DFT results

When a nitrogen vacancy neighboring a substitutional boron impurity at the aluminum site in w-AlN (charge state +3, Cs symmetry) is calculated with PBEsol at r2SCAN's lattice, the mean distance from B to 3 N neighbours (for the defect's B) is 1.523 Å.